1. Al₄B₄N₄AsP₃ (P6̄m2): hybrid DFT (HSE06) (remark: doubtful: it includes the strain energy of another functional's geometry) ΔE_mix vs. P6̄m2 AlBNAs and P6̄m2 AlBNP -3.088 meV atom⁻¹
2. Al₄B₄N₄As₃P (P6̄m2): PET-OMAD-S (machine-learned potential) (remark: doubtful: it includes the strain energy of another functional's geometry) ΔE_mix vs. P6̄m2 AlBNAs and P6̄m2 AlBNP -3.777 meV atom⁻¹
3. Al₂B₂N₂AsP (Pmm2): PBE+D4 (remark: doubtful: it includes the strain energy of another functional's geometry) ΔE_mix vs. P6̄m2 AlBNAs and P6̄m2 AlBNP -4.715 meV atom⁻¹